DFT results

## Tl₅BiTe₄(010) slab (space group C2/m, #12), 9.0 Å film
LDA results
ionisation energy: 4.5 eV

## MgZnO2 (space group P4/nmm), (100) surface, 6.0 Å film
GGA-PBEsol results
ionisation energy: 4.8 eV

## ordered In₀.₈Al₀.₂P₀.₄Sb₀.₆(010) slab (space group Cm, #8), 8.7 Å film
GGA-PBEsol results
ionisation energy: 4.9 eV

## YFBr₂, iodine-on-bromine substitution in a sheet, 1 in 18
LDA results
ionisation energy: 7.1 eV

## Na₂PdCl₆ (space group R-3, #148), two-dimensional (2D) nanosheet, 4 layers
r²SCAN+D3(BJ) results
ionisation energy: 8.1 eV

## Y₂PtAs₂, slab model of the (11-20) surface, about 8 Å thick (on the ordered crystal's own axes), with Pd for the outermost Pt
HSE results
ionisation energy: 3.9 eV

## Ra₂SrPtO₆(110) slab (space group Fm-3m, #225), 6.1 Å film
HSE03 results
ionisation energy: 4.4 eV

## KPtO6I (space group P312), (11-20) surface, 7.8 Å film
GGA-PBEsol results
ionisation energy: 6.3 eV

## BaCaCdAs₂(100) slab (space group Cmc2₁, #36), 4.4 Å film
HISS results
ionisation energy: 3.0 eV

## NaBeP(11-20) slab (space group P-6m2, #187), 14.6 Å film
mTASK results
ionisation energy: 4.1 eV

## Rb₂CaSn₂Se₄(010) slab (space group C2/m, #12), 8.3 Å film
HSE results
ionisation energy: 4.5 eV

## rutile-type SiO₂(001) slab, 9.4 Å film
MVS results
ionisation energy: 7.1 eV
measured: SiO2 (amorphous): ionisation energy 9.4 eV